Calculated properties

Calculations on the band of the umbrella of CH3 bonded to Si (3 modes per cell) at the reacting site before the step O-SiMe3* + Si2Cl6 → O-Si(SiCl3)Cl2* + SiMe3Cl (earlier: SiMe3(NMe2) binds at O-H and loses NMe2 as HNMe2; SiCl3 = trichlorosilyl) on SiO₂(101) (α-cristobalite, 4.9 single silanols/nm²) (1.6 nm² surface cell) with r2SCAN+rVV10 (remark: such values missed their lab check in r2SCAN+rVV10) yield a harmonic vibrational frequency of the band's lowest mode of 1268 cm⁻¹ and an ω_harm (highest mode of the band) of 1279 cm⁻¹.
Calculations on the band of the C-H stretch of CH3 bonded to N (the highest in wavenumber of 3 such; 3 modes per cell) at the reacting site after the step Hf(NMe2)4 → Hf(NMe2)3* + NMe2* on clean Ge(100)-p(2×2) with buckled dimers (1.3 nm² surface cell) with r2SCAN+rVV10 (remark: the product may have lower forms) yield a harmonic vibrational frequency of the band's lowest mode of 2968 cm⁻¹ and an ω_harm (highest mode of the band) of 2978 cm⁻¹.
With r2SCAN+rVV10, we obtain for the band of the Si-H stretch of SiH bonded to three Si (4 modes per cell) at the reacting site after the step GeCl4(g) → GeCl3* + Cl* (at two bonded surface atoms (bare Si and bare Si)) on H-terminated Si(110) (apart from the reaction site) (1.3 nm² surface cell) (remark: the product may have lower forms) a harmonic vibrational frequency of the band's lowest mode of 2182 cm⁻¹ and an ω_harm (highest mode of the band) of 2198 cm⁻¹.
Calculations on the band of the antisymmetric deformation of CH3 bonded to C (mixed with the scissor of CH2 bonded to C and N; antisymmetric deformation of CH3 bonded to N; 8 modes per cell) at the reacting site after the step Si-H* + Hf(NEtMe)4 → Si-Hf(NEtMe)3* + HNEtMe on H-saturated Si₀.₅Ge₀.₅(100)-(2×1) with one H per dimerized surface atom (1.2 nm² surface cell) with r2SCAN+rVV10 (remark: one random arrangement of the alloy; the product may have lower forms) yield a harmonic vibrational frequency of the band's lowest mode of 1463 cm⁻¹, an ω_harm (highest mode of the band) of 1492 cm⁻¹, a harmonic IR band position for out-of-plane polarization of 1470 cm⁻¹ and an infrared absorption wavenumber (harmonic approx., in-plane field) of 1479 cm⁻¹.